Calculated properties

Compound, Case, Method, Remark, a_iso(¹⁴N) [MHz], Axial part b of the ¹⁴N hyperfine interaction (A∥ = a_iso + 2b) [MHz], CQ(¹⁴N) [MHz], EFG asymmetry parameter η, Voronoi atomic spin population ρ [electrons], l = 0 projected spin population in the atom's PAW sphere [electrons]
β-Si3N4, "interstitial Au, charge -2, spin 1/2, about Cs symmetry, nucleus: N with 4 Si at 1.76 to 2.05 Å, 1.88 Å from the atom with the most spin", HSE06, this charge is never the stable one, 32.9, 6.86, -0.91, 0.65, 0.128, 0.012